DFT results

2H-AlN, N-on-Al antisite defect (NAl), Cs geometry, charge q = +3 | PBEsol at r2SCAN's lattice | mean distance from N to 3 N neighbours (for the defect's N): 1.368 Å